Relaxed structures from a DFT study of an O vacancy holding one H in amorphous In-Hf-Zn oxide (In:Hf:Zn = 3:1:2)

They can include metastable forms and reference structures, such as a clean host or a free molecule. Learned potentials proposed many of the starting structures, and made any amorphous part.

A periodic cell (HHf10In30O84Zn20, net moment 1 μB), relaxed in r2SCAN:
145
Lattice="12.2939 0 0 0 12.2939 0 0 0 12.2939" pbc="T T T"
O 3.82 9.43 0.036
In 11.563 1.868 0.09
O 9.948 3.214 0.085
Zn 2.271 8.262 0.102
O 8.049 5.363 0.435
Zn 8.954 8.406 0.389
In 3.012 11.406 0.442
O 3.219 1.388 0.451
O 2.067 4.446 0.724
O 11.444 6.644 0.679
Zn 11.861 10.767 1.027
In 6.815 11.164 1.05
O 7.325 9.055 1.224
In 8.15 3.43 1.282
O 11.188 0.317 1.595
Zn 2.22 2.665 1.645
In 5.676 7.744 1.642
Zn 9.257 0.222 1.721
O 5.85 3.211 1.731
O 1.447 7.725 1.811
O 0.122 2.685 1.877
O 4.062 6.23 1.875
H 5.711 0.38 2.165
O 8.232 1.717 2.427
In 2.07 5.67 2.435
O 9.556 7.759 2.365
O 2.685 10.8 2.404
Hf 11.628 7.566 2.454
O 11.824 9.571 2.523
O 8.199 11.214 2.74
In 5.14 4.701 2.912
O 6.705 6.312 2.911
Zn 6.269 1.677 2.97
Zn 11.424 4.077 2.999
O 9.465 4.303 2.989
O 3.049 3.87 3.115
Zn 8.671 6.122 3.065
In 2.773 8.702 3.132
Zn 8.397 9.284 3.099
O 0.078 5.73 3.333
O 4.802 8.697 3.294
Hf 12.033 1.212 3.353
O 1.987 1.277 3.495
O 10.254 1.073 4.238
O 6.735 3.154 4.205
Hf 2.521 11.749 4.186
O 0.279 11.788 4.151
In 8.756 2.593 4.345
O 2.371 6.871 4.267
O 12.253 2.957 4.496
Hf 11.794 9.979 4.544
O 11.796 7.907 4.564
O 1.68 9.723 4.598
O 9.778 10.101 4.639
O 4.536 11.74 4.56
Zn 8.868 11.864 4.552
O 7.094 9.001 4.691
In 2.478 2.906 4.834
Zn 5.343 9.969 4.756
O 5.013 5.266 4.877
O 8.58 6.759 5.019
In 6.452 6.927 4.985
Hf 0.637 6.449 5.432
O 7.792 0.804 5.578
O 4.322 2.199 5.595
Zn 3.564 6.291 5.7
In 5.821 3.651 6.013
O 2.056 4.892 6.033
In 8.68 8.997 6.133
In 5.53 0.459 6.182
O 9.479 3.378 6.167
O 3.882 9.409 6.162
O 2.181 11.665 6.237
In 11.537 2.797 6.439
O 11.501 5.423 6.468
In 9.31 5.552 6.486
O 1.558 2.308 6.635
O 5.099 7.112 6.631
O 12.098 10.068 6.626
Hf 1.999 9.65 6.673
O 1.441 7.63 6.846
O 7.143 5.061 6.967
O 6.18 10.906 6.968
O 9.103 10.812 7.281
O 9.88 7.885 7.413
O 10.77 1.052 7.451
In 8.607 1.421 7.478
O 6.427 2.131 7.465
Zn 10.962 11.444 7.611
In 5.136 9 7.742
In 2.331 0.723 7.757
O 4.231 4.266 7.763
O 7.267 8.614 7.762
Hf 2.165 3.924 7.869
O 4.37 0.562 8.046
Zn 11.433 8.828 8.021
O 12.267 3.426 8.32
In 5.548 5.913 8.324
Hf 7.508 10.674 8.536
O 9.443 5.577 8.616
Zn 8.037 4.208 8.688
In 11.564 5.439 8.673
O 2.044 9.757 8.706
Hf 5.026 2.512 8.925
O 0.818 0.325 9.084
O 9.101 2.694 9.088
O 1.603 5.377 9.067
O 8.008 0.177 9.236
O 2.91 2.503 9.186
O 12.116 7.471 9.208
O 4.153 7.625 9.156
In 8.621 7.607 9.191
Zn 11.659 1.73 9.279
In 2.018 7.542 9.348
O 11.413 10.48 9.399
O 6.286 4.031 9.465
O 5.596 10.111 9.61
O 6.906 6.589 9.729
Zn 4.691 11.805 9.743
O 8.525 9.651 9.983
Hf 1.055 10.867 10.159
O 5.26 1.292 10.48
O 2.937 11.83 10.594
O 11.596 5.192 10.723
O 10.61 0.803 10.762
In 8.543 1.591 10.785
Zn 4.926 8.602 10.83
In 9.836 11.037 10.82
Zn 2.309 1.446 10.85
O 0.737 2.553 11.071
O 9.509 7.274 11.144
O 1.029 8.986 11.077
In 1.221 4.674 11.18
In 11.543 7.926 11.231
In 6.503 5.255 11.296
O 2.283 6.615 11.302
O 4.64 4.25 11.493
O 7.205 2.714 11.834
In 10.022 5.323 12.002
O 5.432 7.069 11.976
O 0.889 11.508 12.134
Zn 3.778 5.779 12.245
O 10.556 9.64 12.245
O 8.465 12.076 12.198
In 5.116 2.369 12.262

A periodic cell (HHf10In30O84Zn20, net moment 1 μB), relaxed in HSE06:
145
Lattice="12.2939 0 0 0 12.2939 0 0 0 12.2939" pbc="T T T"
O 3.78 9.467 0.011
In 11.554 1.89 0.093
O 9.989 3.265 0.129
Zn 2.252 8.273 0.093
O 8.04 5.326 0.379
Zn 8.968 8.401 0.407
In 2.994 11.422 0.445
O 3.238 1.401 0.457
O 2.055 4.481 0.728
O 11.447 6.668 0.652
Zn 11.855 10.777 1.031
In 6.836 11.144 1.054
O 7.333 9.042 1.244
In 8.167 3.418 1.259
O 11.192 0.334 1.586
Zn 2.222 2.689 1.631
Zn 9.258 0.221 1.708
O 5.867 3.217 1.736
In 5.687 7.741 1.666
O 1.465 7.727 1.817
O 0.137 2.676 1.883
O 4.077 6.224 1.889
H 5.737 0.356 2.138
O 8.26 1.727 2.424
Hf 11.645 7.563 2.443
O 9.571 7.74 2.37
O 2.682 10.817 2.404
In 2.089 5.678 2.452
O 11.825 9.564 2.521
O 8.212 11.208 2.739
In 5.154 4.7 2.906
O 6.708 6.316 2.924
Zn 6.301 1.676 2.953
Zn 11.431 4.078 2.998
O 9.469 4.302 2.986
O 3.052 3.873 3.12
Zn 8.678 6.114 3.091
In 2.768 8.716 3.132
Zn 8.401 9.277 3.114
O 0.092 5.731 3.321
O 4.787 8.729 3.264
Hf 12.041 1.213 3.355
O 1.981 1.28 3.534
O 0.278 11.777 4.137
O 10.257 1.066 4.234
O 6.767 3.144 4.209
Hf 2.518 11.746 4.195
In 8.778 2.594 4.334
O 2.38 6.879 4.269
O 12.226 2.949 4.505
O 11.812 7.904 4.548
Hf 11.795 9.972 4.539
Zn 8.874 11.868 4.547
O 1.684 9.726 4.6
O 9.778 10.085 4.648
O 4.53 11.74 4.574
O 7.094 8.971 4.704
In 2.512 2.9 4.837
Zn 5.336 9.958 4.767
O 5.039 5.25 4.869
O 8.581 6.73 5.042
In 6.473 6.902 5.004
Hf 0.644 6.449 5.431
O 7.795 0.803 5.589
O 4.347 2.205 5.588
Zn 3.579 6.27 5.686
In 5.85 3.636 5.997
O 2.059 4.894 6.03
In 8.675 9.002 6.142
In 5.522 0.455 6.189
O 9.493 3.383 6.152
O 3.878 9.401 6.182
O 2.175 11.661 6.245
In 11.528 2.779 6.437
In 9.315 5.531 6.495
O 11.5 5.457 6.482
O 1.579 2.315 6.628
O 5.111 7.1 6.625
O 12.094 10.062 6.622
Hf 1.994 9.646 6.677
O 1.431 7.633 6.842
O 7.138 5.046 6.971
O 6.17 10.909 6.961
O 9.089 10.81 7.273
O 10.759 1.05 7.447
O 9.858 7.9 7.431
In 8.598 1.407 7.471
O 6.421 2.136 7.464
Zn 10.947 11.435 7.611
In 5.13 8.985 7.747
In 2.322 0.728 7.751
O 4.222 4.274 7.77
O 7.253 8.619 7.758
Hf 2.153 3.928 7.871
O 4.354 0.579 8.038
Zn 11.436 8.815 8.015
O 12.257 3.424 8.299
In 5.55 5.901 8.307
Hf 7.492 10.66 8.526
O 9.437 5.572 8.609
Zn 8.024 4.199 8.698
In 11.557 5.437 8.674
O 2.027 9.746 8.707
Hf 5.019 2.526 8.91
O 0.821 0.325 9.076
O 9.065 2.668 9.081
O 1.589 5.373 9.078
O 4.137 7.631 9.147
O 7.988 0.167 9.213
O 2.905 2.516 9.181
O 12.111 7.462 9.214
In 8.611 7.61 9.188
Zn 11.653 1.717 9.274
In 2.009 7.536 9.352
O 11.409 10.49 9.404
O 6.271 4.046 9.49
O 5.583 10.124 9.593
O 6.887 6.608 9.705
Zn 4.675 11.823 9.739
O 8.531 9.652 9.967
Hf 1.056 10.87 10.16
O 5.229 1.32 10.473
O 2.925 11.843 10.597
O 11.582 5.17 10.712
O 10.595 0.813 10.772
In 8.523 1.537 10.755
Zn 4.896 8.631 10.831
In 9.838 11.021 10.818
Zn 2.322 1.466 10.854
O 0.744 2.566 11.1
O 9.505 7.28 11.136
O 1.011 8.984 11.065
In 1.2 4.693 11.193
In 11.527 7.947 11.216
In 6.478 5.328 11.291
O 2.285 6.619 11.297
O 4.681 4.274 11.555
O 7.231 2.589 11.879
In 10.025 5.341 11.997
O 5.424 7.111 11.995
O 0.892 11.495 12.134
O 10.558 9.641 12.24
O 8.476 12.029 12.19
In 5.142 2.375 12.264
Zn 3.766 5.787 12.262

A periodic cell (HHf10In30O84Zn20, charge -1), relaxed in r2SCAN:
145
Lattice="12.2939 0 0 0 12.2939 0 0 0 12.2939" pbc="T T T"
In 5.132 2.393 0.006
In 11.621 1.658 0.052
O 10.02 3.138 0.095
Zn 2.32 8.251 0.123
O 4.046 9.14 0.206
O 8.121 5.344 0.391
Zn 8.928 8.362 0.351
O 3.282 1.438 0.484
In 3.858 11.322 0.614
O 2.072 4.454 0.697
O 11.459 6.609 0.682
In 6.748 11.138 0.93
Zn 11.82 10.789 1.021
O 7.301 9.045 1.151
In 8.208 3.421 1.26
Zn 2.224 2.658 1.636
In 5.58 7.813 1.553
Zn 9.149 0.23 1.707
O 11.067 0.303 1.695
O 5.952 3.403 1.658
O 0.146 2.618 1.847
O 4.019 6.26 1.824
O 1.441 7.719 1.824
O 8.158 1.731 2.446
In 2.054 5.67 2.413
Hf 11.62 7.568 2.441
O 9.547 7.772 2.351
O 2.77 10.791 2.358
O 11.837 9.575 2.502
H 5.211 0.761 2.62
O 8.063 11.222 2.705
Zn 11.442 4.055 2.936
In 5.144 4.787 2.883
O 6.689 6.391 2.852
Zn 6.195 1.848 3.015
O 9.482 4.317 2.969
Zn 8.645 6.131 3.031
Zn 8.347 9.298 3.046
O 3.057 3.88 3.095
In 2.775 8.691 3.141
O 0.071 5.72 3.319
Hf 12.006 1.206 3.359
O 4.808 8.629 3.371
O 1.973 1.265 3.52
O 0.269 11.773 4.131
O 6.772 3.279 4.222
Hf 2.505 11.724 4.165
O 10.232 1.089 4.285
In 8.755 2.619 4.337
O 2.369 6.861 4.265
O 12.234 2.967 4.477
O 11.789 7.903 4.545
Hf 11.778 9.976 4.53
Zn 8.814 11.883 4.503
O 1.676 9.718 4.595
O 9.76 10.133 4.601
O 4.479 11.699 4.639
O 7.104 9.051 4.688
In 2.488 2.901 4.809
Zn 5.326 9.969 4.79
O 5.008 5.292 4.859
In 6.408 7.003 4.902
O 8.549 6.776 5.003
Hf 0.639 6.445 5.416
O 7.761 0.814 5.574
O 4.303 2.21 5.642
Zn 3.567 6.303 5.704
In 5.807 3.671 6.021
O 2.058 4.889 6.021
In 8.691 9.012 6.123
In 5.521 0.458 6.202
O 9.486 3.391 6.159
O 3.847 9.4 6.21
O 2.138 11.662 6.235
In 11.535 2.793 6.428
O 11.5 5.439 6.458
In 9.303 5.563 6.455
O 1.549 2.307 6.609
O 5.122 7.122 6.613
O 12.078 10.06 6.611
Hf 1.968 9.665 6.709
O 1.431 7.621 6.845
O 7.16 5.05 6.974
O 6.173 10.888 6.973
O 9.094 10.833 7.279
O 9.911 7.919 7.412
O 10.798 1.048 7.461
In 8.604 1.412 7.459
O 6.388 2.126 7.466
Zn 10.958 11.439 7.612
In 2.351 0.739 7.728
In 5.15 8.996 7.742
Hf 2.183 3.906 7.85
O 4.244 4.284 7.763
O 7.285 8.614 7.762
O 4.367 0.506 8.099
Zn 11.45 8.852 8.076
O 12.282 3.431 8.302
In 5.587 5.912 8.308
Hf 7.507 10.676 8.543
Zn 8.058 4.218 8.648
O 9.471 5.592 8.583
In 11.586 5.461 8.652
O 2.011 9.693 8.752
Hf 5.021 2.507 8.963
O 9.089 2.698 9.044
O 1.618 5.368 9.038
O 4.198 7.579 9.138
O 7.922 0.207 9.196
O 0.941 0.33 9.151
O 2.914 2.489 9.17
In 8.648 7.609 9.188
Zn 11.729 1.723 9.284
In 2.062 7.507 9.287
O 12.169 7.499 9.266
O 6.316 4.012 9.443
O 11.444 10.479 9.387
O 5.591 10.075 9.639
O 6.943 6.568 9.724
Zn 4.649 11.771 9.802
O 8.549 9.67 9.979
Hf 1.061 10.908 10.293
O 5.23 1.271 10.512
O 10.527 0.818 10.659
In 8.528 1.591 10.741
O 11.629 5.164 10.689
Zn 5.03 8.453 10.799
In 9.893 11.036 10.832
O 2.977 11.659 10.896
Zn 2.33 1.351 10.969
O 0.762 2.512 11.052
In 1.242 4.62 11.143
O 9.557 7.25 11.118
In 6.544 5.165 11.28
O 2.269 6.642 11.264
In 11.577 7.938 11.276
O 0.984 9.141 11.342
O 4.606 4.198 11.384
O 7.218 2.733 11.804
O 5.489 6.917 11.946
O 0.362 11.853 11.941
In 10.078 5.263 11.977
Zn 3.779 5.733 12.188
O 8.435 12.058 12.167
O 10.51 9.614 12.267

A periodic cell (HHf10In30O84Zn20, charge -1), relaxed in HSE06:
145
Lattice="12.2939 0 0 0 12.2939 0 0 0 12.2939" pbc="T T T"
In 5.155 2.402 0.009
In 11.613 1.678 0.057
Zn 2.294 8.256 0.115
O 10.073 3.195 0.153
O 4.021 9.144 0.195
O 8.117 5.31 0.339
Zn 8.933 8.367 0.365
O 3.302 1.483 0.483
In 3.871 11.297 0.621
O 2.051 4.498 0.695
O 11.465 6.639 0.653
In 6.749 11.126 0.943
Zn 11.812 10.801 1.015
In 8.229 3.412 1.242
O 7.297 9.042 1.167
Zn 2.227 2.693 1.618
In 5.579 7.819 1.563
Zn 9.147 0.224 1.692
O 11.069 0.317 1.69
O 5.974 3.406 1.671
O 4.032 6.258 1.83
O 1.455 7.721 1.834
O 0.166 2.607 1.856
O 8.196 1.741 2.443
In 2.071 5.681 2.426
Hf 11.632 7.567 2.43
O 9.556 7.758 2.351
O 2.774 10.805 2.36
O 11.837 9.571 2.497
H 5.266 0.734 2.574
O 8.064 11.219 2.704
Zn 11.448 4.055 2.931
In 5.159 4.794 2.869
O 6.689 6.402 2.865
Zn 6.233 1.844 3.007
O 9.485 4.319 2.968
O 3.057 3.89 3.098
Zn 8.65 6.126 3.052
In 2.768 8.704 3.144
Zn 8.342 9.293 3.06
O 0.082 5.723 3.306
O 4.791 8.668 3.336
Hf 12.016 1.205 3.362
O 1.968 1.266 3.563
O 0.273 11.761 4.116
O 6.81 3.259 4.236
Hf 2.508 11.721 4.174
O 10.238 1.076 4.287
In 8.784 2.621 4.326
O 2.379 6.869 4.266
O 12.204 2.958 4.485
O 11.807 7.903 4.529
Hf 11.78 9.97 4.525
Zn 8.821 11.884 4.5
O 1.68 9.72 4.601
O 9.76 10.115 4.608
O 7.104 9.018 4.704
O 4.48 11.701 4.65
In 2.525 2.896 4.809
O 5.035 5.273 4.847
Zn 5.321 9.957 4.796
In 6.438 6.97 4.925
O 8.556 6.746 5.024
Hf 0.647 6.447 5.414
O 7.763 0.803 5.589
O 4.331 2.211 5.625
Zn 3.584 6.278 5.685
In 5.832 3.655 6.007
O 2.063 4.891 6.017
O 9.505 3.392 6.146
In 8.69 9.015 6.134
In 5.519 0.451 6.208
O 3.841 9.39 6.227
O 2.136 11.657 6.245
In 11.53 2.765 6.428
In 9.31 5.536 6.46
O 11.5 5.479 6.471
O 1.574 2.31 6.6
O 5.135 7.108 6.603
O 12.076 10.056 6.607
Hf 1.962 9.662 6.716
O 1.429 7.621 6.846
O 7.153 5.035 6.974
O 6.162 10.883 6.965
O 9.08 10.829 7.273
O 9.892 7.94 7.436
O 10.789 1.046 7.465
In 8.595 1.397 7.452
O 6.381 2.124 7.461
Zn 10.942 11.43 7.612
In 2.344 0.742 7.725
In 5.147 8.981 7.739
Hf 2.174 3.906 7.849
O 4.239 4.286 7.763
O 7.274 8.614 7.761
O 4.353 0.514 8.092
Zn 11.453 8.848 8.082
O 12.275 3.43 8.277
In 5.584 5.899 8.292
Hf 7.491 10.657 8.534
In 11.58 5.461 8.649
O 9.467 5.587 8.57
Zn 8.044 4.215 8.655
O 1.988 9.677 8.76
Hf 5.016 2.51 8.947
O 9.045 2.673 9.036
O 1.604 5.361 9.045
O 0.947 0.332 9.147
O 4.189 7.576 9.122
O 7.902 0.191 9.175
O 2.913 2.499 9.163
In 8.64 7.609 9.186
Zn 11.728 1.717 9.292
In 2.057 7.493 9.273
O 12.167 7.494 9.279
O 11.434 10.488 9.394
O 6.301 4.014 9.466
O 5.576 10.081 9.622
O 6.936 6.565 9.696
Zn 4.636 11.785 9.806
O 8.55 9.671 9.967
Hf 1.054 10.918 10.302
O 5.213 1.292 10.506
O 10.499 0.829 10.678
In 8.489 1.542 10.71
O 11.608 5.134 10.67
Zn 4.999 8.471 10.794
In 9.882 11.034 10.829
O 2.971 11.663 10.919
Zn 2.339 1.367 10.99
O 0.76 2.524 11.067
O 9.552 7.26 11.111
In 1.214 4.639 11.152
O 2.268 6.654 11.246
In 6.528 5.216 11.273
In 11.556 7.972 11.264
O 4.645 4.228 11.446
O 0.953 9.166 11.365
O 7.24 2.636 11.846
O 0.348 11.873 11.929
In 10.085 5.285 11.976
O 5.493 6.954 11.952
Zn 3.77 5.754 12.194
O 8.42 12.018 12.164
O 10.497 9.627 12.262

A periodic cell (Hf10In30O85Zn20), relaxed in r2SCAN:
145
Lattice="12.2939 0 0 0 12.2939 0 0 0 12.2939" pbc="T T T"
In 11.625 1.592 0.022
O 10.034 3.068 0.021
O 4.037 9.359 0.085
Zn 2.394 8.185 0.162
In 5.18 2.087 0.271
O 3.075 1.397 0.383
Zn 8.983 8.268 0.356
In 3.509 11.43 0.513
O 5.088 4.344 0.621
O 2.111 4.482 0.607
O 8.214 5.241 0.569
O 11.379 6.573 0.685
In 7.114 10.977 0.698
O 7.213 8.94 0.752
Zn 11.765 10.761 0.997
O 5.457 12.144 0.994
In 8.388 3.225 1.33
In 5.559 7.811 1.484
Zn 2.238 2.697 1.593
O 3.63 6.885 1.649
O 11.055 0.284 1.678
O 0.142 2.591 1.816
O 1.228 7.843 1.789
Zn 9.248 0.134 2.333
O 9.429 7.751 2.336
O 2.744 10.759 2.334
O 5.159 2.276 2.35
In 2.007 5.72 2.361
Hf 11.556 7.579 2.422
O 7.937 1.564 2.503
O 11.647 9.621 2.511
O 7.941 11.069 2.621
O 6.558 6.287 2.682
In 5.303 4.305 2.826
Zn 5.851 0.62 2.915
Zn 11.434 4.043 2.923
Zn 8.516 6.002 2.937
O 2.955 3.954 3.032
O 9.49 4.19 2.96
In 2.815 8.615 3.056
Zn 8.476 9.303 3.166
Hf 12.018 1.211 3.342
O 0.027 5.723 3.288
O 4.878 8.641 3.377
O 1.981 1.28 3.5
Hf 2.511 11.734 4.088
O 0.335 11.781 4.098
O 10.139 0.925 4.2
O 6.952 3.748 4.238
O 2.307 6.872 4.223
In 8.572 2.49 4.343
O 4.771 11.889 4.301
O 12.106 2.912 4.46
O 11.743 7.921 4.522
O 1.69 9.71 4.519
Hf 11.799 9.979 4.51
O 9.762 10.102 4.638
O 4.882 5.269 4.677
In 6.232 7.006 4.692
O 7.12 9.007 4.684
Zn 5.415 10.044 4.72
In 2.587 2.922 4.759
O 8.414 6.686 4.97
Zn 9.05 11.834 5.294
Hf 0.588 6.438 5.357
O 4.414 2.231 5.533
Zn 3.526 6.265 5.644
O 7.715 0.904 5.669
In 5.802 3.795 5.994
O 1.998 4.892 5.955
In 8.664 8.85 6.098
O 3.919 9.445 6.082
O 2.352 11.671 6.124
In 5.546 0.533 6.227
O 9.387 3.305 6.174
O 11.44 5.363 6.35
In 11.493 2.886 6.421
In 9.144 5.426 6.398
O 1.587 2.321 6.535
O 5.091 7.056 6.578
Hf 2.021 9.642 6.607
O 12.154 10.191 6.581
O 1.393 7.66 6.754
O 6.191 10.913 6.876
O 9.098 10.905 7.121
O 7.073 5.021 7.195
O 9.953 8.002 7.424
O 10.697 1.159 7.487
O 6.35 2.274 7.539
In 8.512 1.718 7.582
O 4.198 4.276 7.63
In 5.18 8.988 7.644
Zn 10.983 11.549 7.637
In 2.336 0.736 7.654
Hf 2.163 3.944 7.781
O 7.282 8.608 7.792
Zn 11.516 8.918 7.994
O 4.348 0.547 8.062
O 12.291 3.475 8.27
In 5.453 5.923 8.429
O 9.542 5.649 8.457
Hf 7.528 10.737 8.479
In 11.616 5.548 8.555
O 2.062 9.714 8.652
Hf 4.943 2.549 8.992
Zn 7.969 4.556 8.951
O 1.627 5.432 8.962
O 0.918 0.316 9.05
O 7.917 0.276 9.127
O 4.245 7.653 9.118
O 2.861 2.533 9.158
O 12.186 7.549 9.198
In 8.686 7.621 9.173
Zn 11.793 1.774 9.287
O 8.77 2.924 9.277
In 2.071 7.579 9.335
O 11.474 10.513 9.312
O 5.643 10.163 9.569
O 7.167 6.212 9.733
O 8.62 9.723 9.85
Zn 4.671 11.829 9.759
O 5.492 4.221 9.945
Hf 1.08 10.871 10.207
O 10.551 0.848 10.574
O 5.172 1.338 10.554
O 11.637 5.283 10.632
O 2.943 11.71 10.741
Zn 2.292 1.417 10.848
In 8.511 1.572 10.826
Zn 4.997 8.607 10.789
In 9.981 11.033 10.778
O 0.681 2.538 10.978
In 1.222 4.644 11.071
O 9.559 7.202 11.081
O 2.35 6.592 11.219
In 11.622 7.859 11.247
O 1.1 9.038 11.182
In 6.548 5.165 11.562
O 5.426 6.959 11.822
In 10.079 5.214 11.934
O 0.367 11.756 11.9
O 7.167 2.696 11.998
O 8.552 12.049 12.016
O 10.549 9.546 12.19
Zn 3.795 5.718 12.289

A periodic cell (HHf10In30O84Zn20, charge +1), relaxed in r2SCAN:
145
Lattice="12.2939 0 0 0 12.2939 0 0 0 12.2939" pbc="T T T"
O 10.049 3.259 0.006
Zn 3.862 5.638 0.04
In 11.586 1.86 0.095
Zn 2.294 8.081 0.116
H 5.285 11.265 0.126
In 5.255 2.049 0.199
O 3.912 9.172 0.155
O 3.175 1.353 0.389
Zn 8.915 8.463 0.37
In 3.176 11.302 0.438
O 2.155 4.404 0.644
O 8.21 5.372 0.559
O 11.496 6.69 0.604
O 5.166 4.145 0.708
Zn 11.942 10.733 1.024
In 6.792 11.361 1.147
O 7.269 9.177 1.186
In 8.42 3.429 1.329
In 5.597 7.867 1.519
O 11.264 0.281 1.584
Zn 2.242 2.624 1.589
Zn 9.339 0.151 1.711
O 5.709 0.842 1.832
O 1.425 7.697 1.82
O 0.139 2.677 1.893
O 3.973 6.405 1.892
O 9.538 7.79 2.322
O 8.51 1.732 2.37
In 2.064 5.622 2.41
Hf 11.621 7.559 2.416
O 2.814 10.71 2.405
O 11.82 9.555 2.516
In 5.211 4.753 2.754
O 6.677 6.397 2.769
O 8.18 11.263 2.769
O 3.12 3.827 3.041
Zn 8.623 6.153 3.016
Zn 11.431 4.047 3.051
O 9.497 4.343 3.09
In 2.826 8.597 3.134
Zn 8.389 9.321 3.063
O 0.085 5.707 3.288
Hf 12.047 1.176 3.361
O 4.869 8.61 3.413
O 2.022 1.23 3.463
Zn 5.484 1.534 3.546
O 6.623 3.259 3.866
O 0.336 11.743 4.109
Hf 2.534 11.691 4.146
In 8.645 2.52 4.281
O 2.361 6.806 4.266
O 10.315 1.059 4.353
O 0.034 2.922 4.518
O 11.777 7.881 4.539
Hf 11.803 9.948 4.538
O 4.631 11.82 4.501
O 1.701 9.666 4.569
O 9.792 10.105 4.629
Zn 8.895 11.867 4.618
O 7.126 9.082 4.685
In 2.474 2.896 4.762
O 5.022 5.296 4.757
In 6.287 7.083 4.8
Zn 5.366 10.026 4.768
O 8.428 6.729 5.02
O 4.525 2.123 5.191
Hf 0.616 6.41 5.386
O 7.732 0.853 5.558
Zn 3.563 6.21 5.695
In 5.84 3.704 5.912
O 2.032 4.83 5.976
O 9.365 3.309 6.132
In 8.679 8.952 6.115
O 3.923 9.382 6.141
O 2.265 11.606 6.195
In 5.558 0.417 6.279
In 11.444 2.769 6.389
O 11.459 5.338 6.359
In 9.231 5.484 6.418
O 1.739 2.22 6.591
O 5.095 7.027 6.648
Hf 2.024 9.587 6.638
O 12.13 10.107 6.619
O 1.418 7.592 6.808
O 6.194 10.853 6.977
O 7.09 4.936 7.116
O 9.089 10.795 7.25
O 9.911 7.922 7.396
In 8.529 1.548 7.515
O 6.351 2.177 7.462
O 10.695 1.094 7.552
O 4.239 4.115 7.552
Zn 10.92 11.454 7.627
In 5.158 8.937 7.731
In 2.33 0.618 7.756
Hf 2.179 3.855 7.806
O 7.276 8.549 7.818
Zn 11.474 8.838 7.989
O 4.36 0.533 8.068
O 0.013 3.376 8.218
In 5.449 5.831 8.417
O 9.563 5.593 8.497
Hf 7.538 10.646 8.546
In 11.641 5.446 8.571
O 2.094 9.691 8.677
Zn 8.007 4.458 8.861
Hf 4.972 2.49 8.976
O 1.633 5.359 8.982
O 0.861 0.274 9.119
O 8.02 0.17 9.225
O 2.907 2.486 9.216
O 8.744 2.802 9.192
O 12.14 7.472 9.182
O 4.218 7.553 9.166
In 8.662 7.56 9.165
Zn 11.758 1.716 9.309
In 2.045 7.494 9.35
O 11.455 10.458 9.423
O 5.608 10.05 9.608
O 7.179 6.09 9.694
Zn 4.769 11.777 9.789
O 5.387 4.196 9.97
O 8.563 9.638 9.98
Hf 1.125 10.789 10.169
O 5.35 1.281 10.526
O 11.631 5.154 10.626
O 3.002 11.734 10.592
O 10.584 0.827 10.756
In 8.489 1.574 10.838
Zn 4.923 8.532 10.83
In 9.85 11.063 10.807
Zn 2.314 1.377 10.86
O 0.72 2.507 11.015
O 1.141 8.874 11.045
In 1.235 4.638 11.121
O 9.51 7.304 11.125
In 11.534 8.008 11.177
O 2.445 6.472 11.25
In 6.58 5.094 11.527
In 10.099 5.371 11.937
O 5.506 6.918 11.902
O 7.224 2.818 11.953
O 1.002 11.38 12.141
O 10.569 9.673 12.234
O 8.441 12.102 12.203
